Computed values

| crystal | symmetry | case | method | remark | result |
|---|---|---|---|---|---|
| ion-pair dissociation of gaseous Rh(CO) into Rh⁻ and CO⁺ by electron impact | - | - | PBE0-D3(BJ)//ωB97X-D3(BJ) | not checked against measurements; an atom's spin-orbit lowering may be too small | thermochemical reaction threshold ΔE(0 K) 15.26 eV |
| reaction Rh(CH2CHCHCH2)Cp(g) + 18 HCOOH(g) → Rh(s) + 27 CO(g) + 29/2 H2(g) + 9 H2O(g) | - | - | r²SCAN+rVV10//rev-vdW-DF2 | this method missed its lab check, putting depositions too far uphill | electronic energy of reaction 30.22 eV; reaction Gibbs energy at 200 °C with all gaseous species at partial pressures of 1 bar 4.48 eV; reaction Gibbs energy at 300 °C with all gaseous species at partial pressures of 1 bar 0.04 eV; reaction Gibbs energy at 400 °C with all gaseous species at partial pressures of 1 bar -4.42 eV |
| the aqueous cleavage of the Si-Si bond of Si(SiH3)2(OH)-SiH3 (a cluster model of silicon) by F⁻ with NH4⁺ | - | 3 further explicit waters, etchant at 1 mol/L, its parts already together, associative path | LC-ωPBE-D3(BJ)/SMD//B3LYP-D4 | this method missed its lab check | free energy of the pre-reaction complex with respect to the isolated reactants at 25 °C 20.1 kJ/mol; ΔG‡(TS1) vs. separated reactants (Si–F formation, 25 °C) 57.3 kJ/mol; G_rel of the 1st intermediate (adduct, T = 25 °C, referenced to separated reactants) 40.7 kJ/mol; ΔG(IM2) relative to isolated reactants (bond cleaved, new group on central atom, T = 25 °C) 87.9 kJ/mol; product-complex free energy at 25 °C, referenced to the free reactants -50.4 kJ/mol |
| hafnia (HfO2) | #137 | arsenic at the oxygen position, each chemical potential set to the energy per atom of the pure element | r²SCAN with HSE06 band edges | not checked against measurements | formation energy with the Fermi level at midgap 8.41 eV; preferred defect charge q with the electron chemical potential at mid-gap 5 e |
| O vacancy with added S near the amorphous Al2O3/amorphous InGaZnO4 interface | - | in the amorphous Al2O3, 1.2 Å away from interface 1 | r2SCAN | one site in one model; one charge is only metastable; the glass itself may hold the carrier; the same calculation in HSE06 missed its lab check | Fermi level above the amorphous InGaZnO4 VBM at which charge states +2 and 0 have equal formation energy 0.28 eV; Fermi level above the amorphous InGaZnO4 VBM at which charge states +1 and 0 have equal formation energy 0.05 eV |
| (CO)_Se substitutional defect in an isolated InSe monolayer | - | - | dielectric-dependent range-separated hybrid r²SCAN | a charge is only barely stable | favored charge state with the Fermi energy at the gap centre 0.00 e; stable charge state, max. 2 e; minimum stable charge state -2 e |
| gaseous Mo(Me-amd)3 | - | Me-amd: N,N'-dimethylacetamidinato | r²SCAN-D4//PBE0-D3(BJ) | - | energy of the doublet relative to the quartet 51.0 kJ/mol |
| AlFI2 adsorbed on Al/Co-terminated CoAl(110) | - | - | r²SCAN+rVV10//rev-vdW-DF2 | the same calculation in rev-vdW-DF2 missed its lab check on binding energies; an adsorbate has partly split; some starts fell apart, so it may be short-lived; the slab's lower magnetic state isn't used | ΔG of adsorption at 200 °C and a pressure of 10 Pa, harmonic adsorbate model -2.52 eV; ΔG of adsorption at 300 °C and a pressure of 10 Pa, harmonic adsorbate model -2.25 eV; ΔG of adsorption at 400 °C and a pressure of 10 Pa, harmonic adsorbate model -1.98 eV |
| BBB* dissociation to B2* + B* at the (111) surface of iridium | - | - | rev-vdW-DF2 | - | d(B–B) at the saddle point for the bond being cleaved 2.18 Å; imaginary frequency of the transition state (magnitude, rigid slab) 294 cm⁻¹; q_ads(TS), net Bader charge 0.79 e; zero-point energy correction to the forward activation energy -0.03 eV |
| zinc-blende SiGe | F-43m | Ga on Si's site next to a vacancy of Si, an ordered alloy, net spin 0 μB at charge -1 and 1 μB at charge -2 | HSE06 | the same atoms are lower as another defect; the spin is unsure; the pair isn't bound at some charges; such barriers missed their lab check, and real ones can be far lower | Marcus-theory energy barrier to electron capture, initial charge -1 0.18 eV; Marcus barrier for hole capture in charge state -2 0.69 eV |
| clean Ge(100)-p(2×2) with buckled dimers | - | Al atom (in C2H6Al; bonded to 2 C, and to Ge of the surface) of reacted AlMe3 (split into C2H6Al (on Ge) and CH3 (on Ge)), θ = 0.78 nm⁻² | HSE06 ΔSCF on r²SCAN+rVV10 geometries | not checked against measurements; other products may be lower | core-level shift (CLS) of Al 2p3/2 relative to aluminum coordinated to 3 C in the free AlMe3 molecule -1.40 eV |
| a-In–Ga–Zn–O with cation ratio In:Ga:Zn = 1:3:2 | - | O atom (of a hydroxyl; neighbours Ga at 2.05 Å (which has 5 O), Zn at 2.09 Å (4 O), Zn at 2.30 Å (5 O); H at 0.971 Å; 0.97 Å from the defect) at interstitial H (charge -1; as a hydroxyl; nearest metals Zn at 2.4 Å, Zn at 2.5 Å, Ga at 2.5 Å, Zn at 2.8 Å and In at 3.1 Å) | LAK ΔSCF on r²SCAN geometries | a learned potential made the glass; metals trap two of the electrons, and in HSE06 such forms are almost never as stable as charge +1; includes a lasting rearrangement of the glass; without the cell's charged background, about 0.2 eV higher per unit of positive charge | XPS chemical shift ΔEb of the O 1s level relative to its mean in the defect-free film 1.14 eV |
| free pair of neutral copper and barium atoms | - | μ < 0 if Ba is δ−, lowest-energy electronic solution found | scalar-relativistic r²SCAN | - | electric dipole moment at an internuclear distance of 1.3 Å 6.26 D; electric dipole moment at an internuclear distance of 1.4 Å 6.49 D; electric dipole moment at an internuclear distance of 1.5 Å 6.62 D; electric dipole moment at an internuclear distance of 1.6 Å 6.68 D; electric dipole moment at an internuclear distance of 1.8 Å 6.78 D; electric dipole moment at an internuclear distance of 2 Å 6.90 D |
| (001)-oriented polar orthorhombic Hf0.5Zr0.5O2 (space group Pca2_1) between short-circuited (110)-oriented tungsten electrodes | - | 8 cation planes thick, ordered alloy, bcc W strained to fit the film, abrupt single-domain model, polarization counted from cubic fluorite, with Al in place of all the outermost cations and 1/2 O removed for each outermost cation at its top interface | LDA on r²SCAN+rVV10 geometries | not checked against measurements; such voltages were far off in lab checks, mostly with the wrong sign | Vbi at D = 0 (top electron barrier minus bottom) 0.14 V |
| interstitial H in amorphous InGaZnO4 (cooled at 270 K/ps) | - | charge +1, as a hydroxyl whose O is bonded to Ga at 2.00 Å, Zn at 2.04 Å, Zn at 2.10 Å, with the next O 2.11 Å from H | r2SCAN | a learned potential made the glass; this method's wavenumbers just missed their lab check | harmonic O-H stretching frequency 3431 cm⁻¹; r(O–H) 0.983 Å; Bader atomic charge of H 0.60 e |
| clean molybdenum (110) surface | - | reaction HfCp(NMe2)3 → Hf(C5H5)(NMe2)2* + NMe2* (HfCp(NMe2)3 = (cyclopentadienyl)tris(dimethylamido)hafnium), cell footprint 1.12 nm² | rev-vdW-DF2//r²SCAN+rVV10 | r2SCAN+rVV10 missed its lab check on barriers; crowded by its periodic images | energy barrier with respect to the adsorbed state 0.56 eV; transition-state energy relative to the separated reactants -2.34 eV |
| silicon-I | - | complex of a substitutional tin impurity and carbon in an interstitial position, lowest-energy configuration for each charge state | r2SCAN | - | lowest principal value of the force dipole tensor at defect charge q = -1, Fermi level at the top of the valence band (positive when it dilates the crystal) 1.2 eV; intermediate principal value of the elastic dipole tensor (positive = expansive) for charge state -1, Fermi level at the VBM 9.4 eV; maximum eigenvalue of the elastic dipole tensor Pij for q = -1 and EF = E_VBM (positive = expansive) 22.2 eV |
| amorphous In-Ga-O (In:Ga = 2:1) containing one interstitial H2 molecule | - | void-adjacent sites (mean), Fermi energy at the CB minimum, w.r.t. H2 gas | r2SCAN | a learned potential made the glass; not checked against measurements | formation energy of intact H2 in charge state 0 0.27 eV |
| a-TiO2 with a surface OH coverage of 4.1 per nm² | - | reaction C6H11O* + H2O → C6H12O + OH* at a full inhibitor layer of 3-hexyne (bound by hexyne + H* → C6H11*; 2.7 per nm²), surface cell area 1.46 nm², p = 10 Pa | transition-state theory on ωB97M-V//r²SCAN+rVV10 | r2SCAN+rVV10 missed its lab check on layers' densities and losses; one patch of a glass that a learned potential made | activation energy for reaction out of the adsorbed state from the Arrhenius equation at 250 °C 0.89 eV; log10 of the surface reaction rate constant relative to the adsorbed state, k in s⁻¹, T = 250 °C 3.6; log10 of the reverse rate constant in s⁻¹ at 250 °C 9.7; Ea for desorption of the gaseous product (Arrhenius, 250 °C) 0.60 eV; log10 k_des (k_des in s⁻¹) for the gaseous product at 250 °C 12.0; base-10 logarithm of the reactive sticking coefficient, 250 °C -5.6 |
| the reaction CH3NH2* → CH2NH2* + H* on Si-terminated tetragonal MoSi2(112) | - | - | RPBE//rev-vdW-DF2 | not checked against measurements | energy of reaction with all species adsorbed separately 0.12 eV |
| wurtzite GaN co-doped with Ca (33.3% of cation sites) and Ta (16.7% of cation sites) | - | zero stress, one Ga24Ca16Ta8N48 special quasirandom structure (SQS), single-domain | HSE06 | the same calculation in r2SCAN+rVV10 missed its lab check; functionals disagree widely | d33,f piezo coefficient of a clamped thin film (c-axis direction) -1.77 pm/V |
| zinc selenide (ZnSe) | #216 | cadmium replacing zinc at the intrinsic stacking fault on the (111) plane, q = 0 | r2SCAN | not checked against measurements | segregation energy at the site closest to the fault plane (negative = bound) -0.022 eV; change in fault energy per 1% of sites, estimated for a dilute random solid solution -0.3 mJ/m² |
| first transition state in the aqueous cleavage of the Si-Si bond of SiH2(OH)-Si(OH)3 (a cluster model of silicon) by F⁻ | - | 3 further explicit waters, etchant at 1 mol/L, associative path; at this point: Si-F forms | B3LYP-D4/C-PCM | the vibrations don't confirm a saddle | internuclear distance of the scissile Si–Si bond to the leaving group 2.365 Å; abs(ν_imag) 30 cm⁻¹; bond-forming Si–F distance 3.210 Å; angle of the bond being formed to the leaving-group bond 87 deg |
| gas-phase reaction MnI2 → MnI + I | - | - | a collision-limit estimate on CCSD(T)//PBE0-D3(BJ) | not checked against measurements | log10 k∞ (s⁻¹), upper bound, 200 °C -17.8; log10 k∞ (s⁻¹), upper bound, 300 °C -11.8; log10 k∞ (s⁻¹), upper bound, 400 °C -7.6 |
| hydrogenated amorphous carbon (a-C:H) with 36% H (modelled as C96H54) | - | reaction C=C + HF → C(F)-CH of one molecule with one C=C bond, at one 1.34 Å bond picked for a low transition state, with the attacked C bonded to 3 C, and the double bond's other C to 1 H and 2 C at angles of 116° and 128° to the bond | transition-state theory on r²SCAN+rVV10 | not checked against measurements; the glass is a bond-switching model; may be several orders of magnitude too high; no tunnelling or back reaction | log10 of the rate constant in s⁻¹ from the pre-reaction complex at 25 °C -2.1; log₁₀ of the pseudo-first-order rate constant per bond in s⁻¹, in equilibrium with gas at 1 bar and 25 °C -2.5 |
| one Cr atom on free-standing graphene with a divacancy whose 4 rim atoms are replaced by O | - | - | RPBE on r²SCAN+rVV10 geometries | the same calculation in r2SCAN+rVV10 missed its lab check | Eb at the lowest-energy site, relative to the free atom (positive = bound) 0.99 eV; energy of the lowest-energy site referenced to the adatom on the pristine sheet -1.03 eV |
| (001)-oriented SrNbO3/P4mm-PbZr0.5Ti0.5O3/SrNbO3 heterostructure with SrO-terminated electrodes under short-circuit boundary conditions | - | 17 cation planes thick, ending in (Zr,Ti)O2, ordered alloy, cubic perovskite SrNbO3 strained to fit the film, abrupt single-domain model, planes counted from the interface that the polarization points away from | r²SCAN+rVV10 | not checked against measurements | PDOS of cation plane 1 at the Fermi level 0.0041 per eV per cation; PDOS of cation plane 2 at the Fermi level 9.8e-05 per eV per cation; PDOS of cation plane 3 at the Fermi level 7.7e-05 per eV per cation; PDOS of cation plane 4 at the Fermi level 3.8e-05 per eV per cation; PDOS of cation plane 5 at the Fermi level 0.00014 per eV per cation; PDOS of cation plane 6 at the Fermi level 0.00031 per eV per cation |
| YAG (Y3Al5O12) | Ia-3d | Mg on Y's site, in the growth that favours it most, with chemical potentials relative to the elements of -4.85 eV for Mg and -8.19 eV for Y | r²SCAN with HSE06 band edges + a polaron self-interaction correction | not checked against measurements | formation energy E_f of the defect with charge 0 for a Fermi level at the top of the valence band 2.27 eV |
| fivefold site on the (01-12) surface of GaF3 | - | ligand transfer F* + Si(CH3)4 → CH3* + SiF(CH3)3, which hands CH3 to a top Ga atom (originally bonded to 5 F), simulation cell with a 2.01 nm² cross-section parallel to the surface | r²SCAN+rVV10 | - | r(C-Ga) at the TS, bond formed 1.98 Å; r(Si-F) at the TS, bond formed 2.15 Å; r(Si-C) at the TS, bond broken 2.57 Å; r(F-Ga) at the TS, bond broken 1.83 Å; lower bound on the barrier's imaginary frequency along the reaction coordinate at the transition state 127 cm⁻¹ |
| O3* dissociation to O2* + O* at the (10-15) surface of ruthenium | - | - | rev-vdW-DF2 | not checked against measurements | energy of reaction with all species adsorbed separately -3.34 eV |
| free pair of neutral sodium and bromine atoms | - | ΔE = E_pair − ΣE_atom, lowest electronic state identified | scalar-relativistic ωB97M-V | not checked against measurements | two-body interaction energy at 1.8 Å separation 0.096 eV; two-body interaction energy at 2 Å separation -2.294 eV |
| Pt2Al3 | #164 | C substituting for Al in an off-center position, 2d Wyckoff site of Al | r2SCAN | not checked against measurements | ΔEf relative to the most stable C site (Pt-rich limit set by E_f = 0 for a native defect) 0.67 eV; ΔEf relative to the most stable C site (Al-rich limit set by E_f = 0 for a native defect) 4.10 eV; relative formation energy of C (most stable site = 0) at chemical potentials midway between the two limits 1.94 eV |